Calculations on TaRu3 (Pm-3m) with DFT-r2SCAN yield a formation enthalpy of -0.20 eV/atom.
Calculations on Ca2Ga2S5 (P-3m1) with r²SCAN+rVV10 yield a formation enthalpy of -1.49 eV/atom.
With DFT-r2SCAN, we obtain for Tm2GeS (I4_1/amd, no. 141) a formation enthalpy of -1.70 eV/atom.
Calculations on CsLi2PSe4 (I-42m, no. 121) with r²SCAN+rVV10 yield a formation enthalpy of -0.93 eV/atom.
Calculations on Lu2ZrO5 (C2/c) with DFT-HSE06 yield a formation enthalpy of -3.60 eV/atom.
With r²SCAN+rVV10, we obtain for MgAl2GeN4 (Pmn2_1, no. 31) a formation enthalpy of -1.23 eV/atom.
With DFT-r2SCAN, we obtain for MgIr4B4 (P4_2/n, no. 86) a formation enthalpy of -0.33 eV/atom.
With DFT-r2SCAN, we obtain for LiMg6ScO8 (P4/mmm) a formation enthalpy of -3.04 eV/atom.